PuNp₂Li₃Se₆ (space group C2/m)
functional: DFT-r2SCAN
heat of formation: -1.76 eV/atom

SrZrO2S (space group P4mm)
functional: DFT-r2SCAN
heat of formation: -3.13 eV/atom